According to ωB97X-D3(BJ), the transition state of the gas-phase abstraction Ti(CH3)2Cp2 + CH3 → Ti(CH2)(CH3)Cp2 + CH4 (doublet reaction channel) has an abs(ν_imag) of 1661 cm⁻¹, a sum of Hirshfeld charges on the atoms of the first reactant of 0.02 e and a spin density summed over the first reactant's atoms of 0.48.
At the HSE06 level, the C-Zr pair (CO–ZrHf) in m-HfO2 (charge +3, spin 1/2, on the O site with 3 Hf at a mean 2.08 Å, about C1 symmetry, nucleus: O with 1 C at 1.40 Å and 3 Hf at 2.19 to 2.60 Å, 1.4 Å from the atom with the most spin) shows a ¹⁷O principal hyperfine coupling constant (smallest in magnitude) of 3.31 MHz, an oxygen-17 hyperfine interaction tensor eigenvalue with the middle absolute value of 6.50 MHz, a principal component of A(¹⁷O) with the largest absolute value of -41.8 MHz and a core-polarization contribution to the ¹⁷O isotropic hyperfine coupling constant of 11.3 MHz.
According to PBE0-D3(BJ)//ωB97X-D3(BJ), the gas-phase formation of Nb(NH2)3Cl2 and HCl from Nb(NH2)2Cl3 and NH3 by protonolysis (remark: the same calculation in ωB97M-V missed its lab check on transition metals' reaction enthalpies) has a H(products) − H(reactants) at 298 K of 64.9 kJ/mol.
According to ωB97X-D3(BJ), the gas-phase addition RuOF4 + HBr → Ru(OH)BrF4 (remark: spin-contaminated) has an activation entropy at 298 K and 1 bar relative to the separated reactants on the singlet surface of -135.9 J/(mol K) and a ZPE correction to the singlet barrier height measured from the isolated reactants of -3.1 kJ/mol.
According to TASK on r2SCAN+rVV10 geometries, Br-substituted γ-InSe (R3m, 6.25% Br on the Se site, 1.1×10²¹ cm⁻³) (bulk layered compound, periodically repeated neutral dopant, 3-fold In-coordinated site in the top half of its layer along z, undoped r2SCAN+rVV10 lattice parameters, site symmetry 3m, scalar-relativistic) (remark: not checked against measurements; another form is close in energy, and other methods may prefer it; other states lie between the host-like edges; its carriers are neither clearly free nor bound) has a calculated change in the gap between the host-like VBM and CBM on doping of 0.067 eV.
At the optB88-vdW//rev-vdW-DF2 level, the surface step SiH2I2* → SiHI2* + H* on the Ni termination of δ-Ni2Si(100) (cell axes b < a < c) covered beforehand with 2.9 CH2CHCH2 per nm² (1.05 nm² surface supercell) (remark: the same calculation in rev-vdW-DF2 missed its lab check on clean surfaces' barriers; the layer rearranges into a higher form than its reference, and a lower one may exist) shows a reverse activation barrier from the separately adsorbed products of 0.37 eV, an ETS − E(gas-phase reactant) of -1.32 eV and a ΔΔE_TS (covered − clean, each vs. gas phase) of 0.96 eV.
According to ωB97X-D3(BJ), the gas-phase formation of SiBr(NH2)3 and HBr from SiBr2(NH2)2 and NH3 by protonolysis has a ΔS_rxn at 298 K and 1 bar of -2.4 J/(mol K) and a zero-point energy correction to the reaction enthalpy of -8.1 kJ/mol.
At the r2SCAN+rVV10 level, 4-atom Nb nanocluster on bare Si-Co-Si-terminated CoSi2(111) (remark: this method missed its lab check; reactions weren't searched for, so a lower one may exist) shows an energy difference E(surface bonds broken) − E(lowest intact form) of -0.80 eV.
At the PW6B95-D3(BJ)//ωB97X-D3(BJ) level, the gas-phase oxidative addition IrCp + CH4 → IrH(CH3)Cp (remark: the same calculation in ωB97M-V missed its lab check on activation energies; DFT didn't confirm the whole path; strong spin-orbit coupling is left out) shows an enthalpy of the transition state at 298 K relative to the separated reactants for step 2 of 2 on the triplet pathway of -62.3 kJ/mol.
According to r2SCAN, a Ga atom (neighbours O at 1.86, 1.86, 1.88 and 1.90 Å; nearest metal Ga at 2.90 Å; 3.8 Å from the defect) at an O vacancy (charge +1; the missing O was bonded to 2 Ga and 1 Zn; nearest metals Ga at 1.7 Å, Zn at 1.7 Å, Ga at 2.9 Å, Ga at 3.1 Å and Ga at 3.3 Å) in amorphous InGaZnO_x (In/Ga/Zn molar ratio 1/4/1) (remark: a learned potential made the glass; this form is never the stable one in HSE06) has a spin-up minus spin-down s-electron count in the atomic PAW sphere of 0.003 electrons, a p component of the local spin magnetization in the PAW sphere of 0.001 electrons and a nd↑ − nd↓ in the atom's PAW sphere of 0.001 electrons.
According to LDA, tetragonal (P42/nmc) HfO2 with C on 3.12% of the anion sites and compensating vacancies on 3.12% of the O sites (stress-free, Hf32C2O60 cell) (remark: the same calculation in r2SCAN+rVV10 missed its lab check; the tetragonal cell is distorted, and is tetragonal only on average) has a ΔE relative to the polar Pca2_1 phase of -8.7 meV per formula unit.
According to r2SCAN+rVV10, the band of the O-H stretch of OH bonded to Hf (the 3rd highest in wavenumber of 3 such; one mode per cell) at the reacting site before the step Hf-O-H* + InMe3 → Hf-O-InMe2* + CH4 (earlier: HfCl4 binds at O-H and loses Cl as HCl, then H2O replaces the grafted group's Cl with OH, releasing HCl (three times)) on α-cristobalite SiO2(101) slab bearing 4.9 single silanols (≡Si-OH) per square nanometer of surface (1.6 nm² supercell) (remark: such values missed their lab check in r2SCAN+rVV10) has a harmonic frequency of 3807 cm⁻¹, an anharmonic frequency (Morse estimate) of 3623 cm⁻¹ and a harmonic frequency with H replaced by D of 2771 cm⁻¹.
At the r2SCAN level, (111) cleavage through a layer of substitutional Mn on Cu sites in Cu (No. 225) (1 Mn per primitive in-plane unit cell (planar density 18.09 × 10¹⁴ cm⁻²), electrically neutral cell, fracture plane between layers originally 2.06 Å apart) shows a maximum local magnetic moment at a rigid opening of 0.25 Å of 3.37 Bohr magnetons, a maximum local magnetic moment at a rigid opening of 0.45 Å of 3.42 Bohr magnetons, a maximum local magnetic moment at a rigid opening of 0.5 Å of 3.42 Bohr magnetons, a maximum local magnetic moment at a rigid opening of 0.65 Å of 3.45 Bohr magnetons, a maximum local magnetic moment at a rigid opening of 0.9 Å of 3.47 Bohr magnetons and a maximum local magnetic moment at a rigid opening of 1.4 Å of 3.51 Bohr magnetons.
According to HSE06 on r2SCAN geometries, an O atom (bonded to 3 Ga at 1.80 to 1.95 Å) in amorphous InGaZnO_x (In/Ga/Zn molar ratio 2/3/1) (non-defective cell, melt-quench realization 5) (remark: such values missed their lab check; a learned potential made the glass) has a nuclear quadrupole coupling constant C_Q of ¹⁷O of 5.17 MHz.
According to HSE06-D3(BJ)//r2SCAN+rVV10 with a ωB97M-V cluster correction, the etch step F(g) → F (on the site's own Si), with the surface's Ge-Si (the named bond) parted (the first reaction of F• near the Si-Ge back bond of (*Ge)2(*SiF)SiF; Ge in place of two of the site's Si neighbours) on Si(100)-(2×1) slab fully F-capped at the dimers, one F per dimer atom (surface unit cell of 1.18 nm²) (remark: not checked against measurements; its electronic state is in doubt) has a reaction energy relative to the separated reactants of -3.79 eV.
At the r2SCAN level, Be on Si's site in NbSi2 (P6222) shows a Bader charge on Be of 0.99 e, a Be site moment, m(Be) of 0 Bohr magnetons, a relaxation volume of -1.7 Å³, a minimum Be-Si distance of 2.47 angstrom and a minimum Be-Nb distance of 2.63 angstrom.